Calculated properties

| Formula | Case | Theory | Remark | Result |
|---|---|---|---|---|
| Au on Si's site near the interface of pseudomorphic Si0.75Ge0.25 on Si(001) | 2.1 Å into the Si0.75Ge0.25 from interface 1, at a site bonded to 4 Si | HSE06 | one site in one model | vertical charge transition level above the Si$_{0.75}$Ge$_{0.25}$ VBM (charge 0 → -1) 0.48 eV; Franck-Condon relaxation energy in charge state -1 after the vertical transition from 0 0.12 eV; vertical charge transition level above the Si$_{0.75}$Ge$_{0.25}$ VBM (charge -1 → 0) 0.23 eV; Franck-Condon relaxation energy in charge state 0 after the vertical transition from -1 0.13 eV; ΔQ = (Σ m$_{i}$ ΔR_i²)^½ between charge states 0 and -1 1.8 amu^½ Å |
| interstitial H near the interface of SiO2 on Si0.75Ge0.25(001) strained to Si | 0.9 Å into the amorphous SiO2 from interface 2, bonded to 1 O at charge +1, bonded to 1 Si at charge -1 | HSE06 | one site in one model; its rebonding leaves an atom further out short of a bond; this method missed its lab check; includes rebonding | vertical charge transition level above the Si$_{0.75}$Ge$_{0.25}$ VBM (charge 0 → +1) -0.03 eV; Franck-Condon relaxation energy in charge state +1 after the vertical transition from 0 0.63 eV; ΔQ = (Σ m$_{i}$ ΔR_i²)^½ between charge states +1 and 0 7.4 amu^½ Å |